Simulation summary

CaF2(111) (Fm-3m)/ZnO(0001)A (P6_3mc)
functional: r²SCAN+rVV10 with HSE06 band edges
valence band offset of CaF2 with respect to ZnO: -1.58 eV
conduction band offset of CaF2 with respect to ZnO: 5.39 eV

LaBi(100) (Fm-3m)/La2O3(0001) (P-3m1) interface
functional: r²SCAN+rVV10 with HSE06 band edges
remark: this method failed a lab check: a barrier's change between two metals on one substrate
n-type Schottky barrier height: 2.08 eV
p-type Schottky barrier height: 3.19 eV